First-principles data

B1 strontium oxide, on the r2SCAN structure
functional: G0W0 and the Bethe-Salpeter equation, for the lowest exciton, which may be dark or indirect
remark: estimated for the indirect exciton, with the direct one at 5.26 eV
theoretical optical gap: 5.13 eV
lab value: band gap = 5.7 eV

palladium iodate (Pd(IO3)2) [No. 61]
functional: PBE0
theoretical min. direct gap: 3.97 eV